V2CN (P3m1), on the lattice of Ta2CN; MGGAC; net magnetization 0.75 μB/atom
Ga2NP (Pmn2_1); PET-OMAD-S (machine-learned potential); cell volume per atom 15.2 A^3/atom
CdSe (P42/mnm), +1.2% shear strain between [110] and [001]; HSE12 (remark: without LO-TO splitting); top zone-centre optical mode 192 cm⁻¹
SnGe2SiO8 (Immm); TM; cell volume per atom 9.8 A^3/atom